Calculated properties

clean w-ZnO(101̄0), reaction SiCl3* → SiCl2* + Cl* (further dissociation; following Si2Cl6 → SiCl3* + SiCl3*; the grafted Si is bonded to one O of the surface; SiCl3 = trichlorosilyl), 1.34 nm² cell by r2SCAN+rVV10 (remark: not checked against measurements) => reaction energy, E(products) − E(reactants) -0.72 eV
V adatom on Ir(111) by r2SCAN+rVV10 => shortest distance to an Ir atom at the most stable adsorption site 2.28 angstrom, vertical distance above the outermost atom of the clean surface, at the minimum-energy site 1.67 angstrom, Bader charge in the most favourable adsorption site 1.10 e, abs(ms) of the adatom from Hirshfeld partitioning, lowest-energy adsorption site 0.00 μB, ΔE_hcp-fcc -0.259 eV
SiO₂ (No. 92), α-cristobalite structure, in tension along [100], other stresses relaxed by DFT (PBEsol) (remark: the structure may change to another form before the highest stress) => true stress at 32.5% tensile strain 41.8 GPa, true stress at 35% tensile strain 44.9 GPa, true stress at 36.2% tensile strain 46.3 GPa, true stress at 36.9% tensile strain 46.7 GPa
free-standing (100) slab of polar orthorhombic (Pca21) Hf₀.₅Zr₀.₅O₂ with 3 cation layers, polar axis c, Hf and Zr in alternate planes, bare by r2SCAN+rVV10 (remark: not checked against measurements; it may have no barrier to the lower form; only metastable) => tensile (+) or compressive (−) surface stress along the cell's 5.04 Å axis -0.78 N/m, surface stress τ transverse to the 5.04 Å unit-cell edge (τ > 0 tensile) 0.04 N/m, surface shear stress magnitude along the 5.04 Å cell vector 4.06 N/m
GaN, tin at the gallium position next to manganese at the gallium position, charge +1, spin 2, about C1 symmetry, nucleus: Ga with 4 N at 1.94 to 1.95 Å, 3.18 Å from the atom with the most spin by DD-PBE0 on HSE06 geometries (remark: the sign means little, as η is near 1) => e²qQ/h for ⁶⁹Ga -4.40 MHz
amorphous In-Ga-Zn oxide (In:Ga:Zn = 3:2:1), O atom (bonded to 2 In and 1 Ga; 2.96 Å from the defect) at an O vacancy (charge 0; the missing O was bonded to 1 In and 2 Ga; nearest metals Ga at 1.5 Å, Ga at 1.7 Å, In at 2.7 Å, Ga at 3.3 Å and Zn at 3.6 Å) by r2SCAN meta-GGA (remark: such values missed their lab check; a learned potential made the glass) => ¹⁷O QCC (C_Q) 5.40 MHz, quadrupolar asymmetry parameter ηQ 0.29
chlorinated m-HfO₂(1̄11) with 2.3 terminal Cl and 6.9 bridging Cl per nm², one impact of a neutral 15 eV Ar atom, incident along the normal, aimed at a point 0.1 Å from the highest Hf atom, on a line that passes 0.10 Å from Hf at the top and 1.27 Å from O 1.5 Å below the top, slab at 0 K, at the moment of the greatest force on the projectile by r2SCAN molecular dynamics (remark: one trajectory, not a mean) => force on the incident particle 28.2 eV/Å, distance r from the incident particle to the nearest Hf atom 1.84 angstrom, depth z of the projectile (z = 0 at the topmost host atom, z > 0 below) -1.75 angstrom, projectile KE 0.81 eV
the gas-phase protolysis Ti(CH3)(NH2)Cl2 + NH3 → Ti(CH3)(NH2)2Cl + HCl by transition-state theory with Eckart tunneling on r2SCAN-D4//ωB97X-D3(BJ) (remark: the same calculation in ωB97M-V missed its lab check on rates) => log10 rate constant (cm3 molecule-1 s-1, 100 °C, high-P limit) -21.5, log10 rate constant (cm3 molecule-1 s-1, 200 °C, high-P limit) -19.5, log10 rate constant (cm3 molecule-1 s-1, 300 °C, high-P limit) -18.4, log10 rate constant (cm3 molecule-1 s-1, 400 °C, high-P limit) -17.6
TiSi₂ (No. 63), V solute, rich limits set by the pure elements or spontaneous vacancies, ignoring other compounds by RPBE on r2SCAN geometries (remark: the same calculation in r2SCAN missed its lab check; this route is in doubt) => activation energy for Ti-vacancy-mediated diffusion at equilibrium under Ti-rich conditions, referenced to the most stable site 7.62 eV, equilibrium activation energy Q for diffusion via Ti vacancies in the Si-rich limit, measured from its lowest-energy site 5.44 eV
single adsorbed manganese atom on (111)-oriented gold strained 1.5% in biaxial tension by transition-state theory on r2SCAN+rVV10 (remark: not checked against measurements; the prefactor is assumed, and may be tenfold off) => exchange frequency per pathway with a surface atom at 25 °C 8200 s⁻¹, exchange frequency per pathway with a surface atom at 100 °C 420000 s⁻¹, exchange frequency per pathway with a surface atom at 250 °C 3.8e+07 s⁻¹, exchange frequency per pathway with a surface atom at 400 °C 4.6e+08 s⁻¹
Ga impurity at the Sigma 11 (113) symmetric tilt boundary about [11̄0] in fcc Al, substituting on the most open Al site, one solute atom per 0.93 nm² by r2SCAN meta-GGA (remark: this method missed its lab check) => E_seg relative to a substitutional site in bulk Al (negative if bound) -0.05 eV
surface reaction Hf(CH₃)* ⟶ Hf* + CH₃* over Si-terminated HfSi (210) in the b < c < a axis setting by optB88-vdW//rev-vdW-DF2 (remark: this method puts whole depositions too far uphill) => reaction energy for separately adsorbed reactants and products 1.10 eV
gaseous GeH3(OSiMe3), name: (trimethylsiloxy)germane by binary-encounter-Bethe (BEB) theory on G0W0 levels//ωB97X-D3(BJ) (remark: not checked against measurements) => electron kinetic energy at the ionisation cross-section peak (E_peak) 70 eV
Mo(OH)Cl₄(a) + H(a) → MoCl₄(a) + H₂O(a) on Mo₅Si₃(110) (Si-terminated) by harmonic transition-state theory on r2SCAN+rVV10//rev-vdW-DF2 (remark: the same calculation in rev-vdW-DF2 missed its lab check on barriers; the barrier may be far too high, as the path may not begin at the reactant's lowest pose; only an estimate, as no saddle converged; further bonds break past the saddle) => common logarithm of the rate constant of the forward reaction in s⁻¹ per site, at 200 °C and unit coverages -6.6, common logarithm of the rate constant of the forward reaction in s⁻¹ per site, at 300 °C and unit coverages -2.8, common logarithm of the rate constant of the forward reaction in s⁻¹ per site, at 400 °C and unit coverages -0.2
Ta₅N₆ (No. 193), Hᵢ diffusion, no tunneling, in the fastest direction, along [001] by PBEsol + harmonic transition-state theory on rescaled r2SCAN geometries and vibrations (remark: not checked against measurements; the real crystal is probably full of vacancies, unlike this ideal one; most of the impurity would be trapped at vacancies, so a measured diffusivity would be lower) => log10 of the diffusion coefficient in m²/s at 100 °C -21.6, log10 of the diffusion coefficient in m²/s at 400 °C -14.5, log10 of the diffusion coefficient in m²/s at 800 °C -11.2, diffusion activation energy Q (from the slope of the Arrhenius plot at 400 °C) 1.18 eV, common logarithm of the diffusion frequency factor D₀ in m²/s at 400 °C -5.7
dissociation of adsorbed Zn(hfac) into adsorbed Zn and adsorbed hfac on Cu(111), hfac: hexafluoroacetylacetonate by optB88-vdW//rev-vdW-DF2 (remark: the same calculation in rev-vdW-DF2 missed its lab check; only an estimate, as no saddle converged) => forward activation barrier from the adsorbed reactant 1.10 eV
amorphous InGaZnO4 of low density (4.75 g/cm³), O atom (neighbours Zn at 1.98 Å (which has 4 O), Zn at 2.06 Å (5 O), In at 2.10 Å (5 O), In at 2.16 Å (5 O)), defect-free, quenched sample 6, 1 eV broadening, energy scale calibrated to ZnO's measured peak by r2SCAN with half a core hole (remark: such values missed their lab check; a learned potential made the glass) => O K-edge absorption onset at a cross section of 0.25 Mb 531.49 eV, center of mass of the O K-edge XAS spectrum between 528 and 548 eV 539.03 eV, oxygen K-edge absorption peak energy (1st of 3 peaks) 533.6 eV, position of the 2nd of 3 oxygen K-edge absorption peaks 537.0 eV, energy of the 3rd of 3 peaks in the O K-edge XAS spectrum 542.3 eV
interstitial In in amorphous Zr₄₁Si₁₁N₄₈, relaxed from the largest voids, mean over sites by PBEsol on r2SCAN geometries (remark: not checked against measurements; a learned potential made the glass; the glass settled further at some sites) => dissolution energy relative to bulk In 1.19 eV
a-InZnO (In:Zn = 1:2), O atom (bonded to 1 In and 4 Zn; 3.35 Å from the defect) at an O vacancy holding one H (charge -1; as H on metal; the missing O was bonded to 4 Zn; nearest metals Zn at 1.7 Å, Zn at 1.7 Å, Zn at 1.9 Å, Zn at 2.3 Å and Zn at 3.2 Å) by LAK on r2SCAN geometries (remark: such values missed their lab check; a learned potential made the glass; it may ionize in a larger cell; metals trap two of the electrons, and in HSE06 such forms are almost never as stable as charge +1; the sign means little, as η is near 1) => ¹⁷O QCC (C_Q) -1.99 MHz
interstitial H near the interface of Al2O3 on cation-terminated In0.5Ga0.5As(001), 5.1 Å into the amorphous Al2O3 from interface 1, the upper cation-terminated (001) face of In0.5Ga0.5As against Al2O3, bonded to 1 O at charge +1, bonded to 2 Al at charge -1 by TASK (remark: one site in one model; one charge is only metastable; includes a wider rearrangement of the stack; the same calculation in HSE06 missed its lab check) => +1/-1 trap level above the In₀.₅Ga₀.₅As valence band edge 2.01 eV
corundum (Al₂O₃), carbon at the aluminum position, net spin 0 μB at charge -1 and 1 μB at charge -2, in a metastable form at charge -1 by DD-r2SCAN (remark: it has rearranged away from the named sites; one charge is never the lowest (negative U); such values missed their lab check) => energy released on relaxing charge state -1 from the equilibrium geometry of charge state -2 to its own 2.94 eV, energy released on relaxing charge state -2 from the equilibrium geometry of charge state -1 to its own 2.18 eV
gas-phase dissociation SnEt4 → SnEt3 + C2H5 by CCSD(T)//ωB97X-D3(BJ) (remark: not checked against measurements) => BDE at 0 K 2.82 eV
polar orthorhombic (Pca21) ZrO2 with Al on 6.25% of the cation sites and H on 3.12% of the anion sites, stress-free, one quasi-random Zr30Al2O62H2 cell, uniform polarization reversal with oxygen crossing the cation planes, through Pbcm by r2SCAN meta-GGA (remark: not checked against measurements) => barrier height for polarization switching 149.4 meV per formula unit, E_reversed − E_initial (dopants fixed in place) 31.4 meV per formula unit, Psp (half the switching charge along c) 75.5 μC cm⁻²
reaction Al(CH3)* → Al* + CH3* on Al/Rh-terminated RhAl(110) precovered with 5.9 Al(CH3) per nm², 1.01 nm² cell by r2SCAN+rVV10//rev-vdW-DF2 (remark: this method puts whole depositions too far uphill; the layer rearranges into a higher form than its reference, and a lower one may exist) => reaction energy for separately adsorbed reactants and products 1.91 eV